Simulation summary

crystal	symmetry	method	E$_{inv}$ (r2SCAN, negative for inverted bands) [eV]
Cu2HgSiTe4	P-42m	r²SCAN with spin-orbit coupling	0.00